First-principles data

ordered In0.625Ga0.375Te (space group P3m1, No. 156) / r2SCAN meta-GGA (remark: doubtful: it includes the strain energy of another functional's geometry) / formation energy -0.45 eV per atom